Simulation summary

## gaseous AsOBr, name: bromooxoarsenic
ωB97M-V//ωB97X-D3(BJ) results
As 4p AO contribution to the excess-electron MO (optimized anion): 68 %
O 2p AO contribution to the excess-electron MO (optimized anion): 24 %
Br 4p AO contribution to the excess-electron MO (optimized anion): 5 %
root-mean-square radius of the excess electron's orbital at the optimized anion geometry: 1.8 Å

## gaseous AsMe2, name: dimethylarsenic
ωB97M-V//ωB97X-D3(BJ) results
As 4p AO contribution to the excess-electron MO (optimized anion): 92 %
H 1s AO contribution to the excess-electron MO (optimized anion): 6 %
root-mean-square radius of the excess electron's orbital at the optimized anion geometry: 1.9 Å